Calculated properties

[r2SCAN meta-GGA] cubic AlPtRuZn [#216], neutral Al-on-Ru antisite defect (Al_Ru), 32-atom cell: average DOS within approximately ±0.4 eV of the Fermi level = 0.236 states/eV per atom
[DFT-LDA] ordered In0.5Ga0.5S0.75Se0.25, isolated sheet (remark: doubtful): IP = 6.4 eV
[r2SCAN meta-GGA] rhombohedral CY5 [#166]: unit cell dimension a = 3.601 Å, unit cell dimension c = 45.47 Å
[r2SCAN meta-GGA] trigonal Au7In6Sb2(0001) surface [#164], 18.7 Å film: surface energy = 0.4 J/m^2
[rVV10] trigonal S2Se4TiZr2 [#156], neutral F interstitial (F_i), 36-atom cell: average DOS within approximately ±0.4 eV of the Fermi level = 0.194 states/eV per atom
[r2SCAN meta-GGA] CsRbBi2S4 [C2], (100) surface, 7.8 Å film: surface energy = 0.2 J/m^2
[HSE06 hybrid DFT] monoclinic FeSc4Te(001) surface [#15], 5.1 Å film (remark: doubtful: it includes the strain energy of another functional's geometry): surface energy = 1.2 J/m^2
[HSE06 hybrid DFT] Ba2In6Sn [P-3m1], (11-20) surface, 13.5 Å film: work function = 3.7 eV
[rev-vdW-DF2] CaRh6As4 [P-6m2], Ge substituting for As (9-fold site), 1 in 12: average DOS within approximately ±0.4 eV of the Fermi level = 0.473 states/eV per atom
[vdW-DF2] Mg2PtSn [P4/mmm]: heat of formation = -0.5 eV per atom
[HSE12s] monoclinic Ta2W [#12]: average DOS within approximately ±0.4 eV of the Fermi level = 0.817 states/eV per atom
[HSE06 hybrid DFT] delta-Pd2Al3 [P-3m1]: average DOS within approximately ±0.2 eV of the Fermi level = 0.195 states/eV per atom